compound & symmetry & method & remark & enthalpy of formation [eV/atom] & lab value \\
\hline
orthorhombic FePt$_5$ & Cmmm & HSE06 hybrid DFT & - & -0.36 & - \\
NiMoF6 & R-3 & DFT-LDA & doubtful: it relaxed to a cell whose proportions differ from the given one's by over 8% & -2.51 & - \\
monoclinic Zr$_3$Ti$_6$CN$_2$ & C2/m & vdW-DF3-opt2 & doubtful: it includes the strain energy of another functional's geometry & -0.90 & - \\
D019 WIr$_3$ & P6$_3$/mmc & r2SCAN+rVV10 & - & -0.37 & - \\
monoclinic Ga$_2$Te$_2$S & Cc & PET-OMat-S (machine-learned potential) & - & -0.44 & - \\
hexagonal ScAuO$_2$ & P6$_3$/mmc & DFT (PBEsol) & - & -2.28 & - \\
orthorhombic Hf$_2$ZrCo$_3$Zn$_3$In$_3$ & Imm2 & AM05 & doubtful: it includes the strain energy of another functional's geometry & -0.21 & - \\
orthorhombic ScZnInO$_4$ & Imma & r2SCAN+D3(BJ) & - & -2.48 & - \\
BaCuAgVS4 & C2 & HSE06 hybrid DFT & - & -1.09 & - \\
rhombohedral KVCl$_6$ & R$\bar{3}$ & r2SCAN meta-GGA & - & -1.46 & - \\
orthorhombic Ba$_2$Ni$_3$S$_5$ & Cmmm & MACE-MPA-0 (machine-learned potential) & - & -0.88 & - \\
La3CaMg2 & P4/mmm & DFT (PBEsol) & - & -0.03 & - \\
SiP & R3m & r2SCAN+D3(BJ) & - & -0.17 & SiP (Cmc21): formation enthalpy = -0.321 eV/atom (298 K) \\
monoclinic Ga$_4$Al$_3$N$_5$As$_2$ & Cm & r2SCAN meta-GGA & - & -0.60 & - \\
CsZnP & P-6m2 & r2SCAN meta-GGA & - & -0.53 & - \\
tetragonal lithium indium sulfide & I4/mcm & AM05 & - & -0.71 & - \\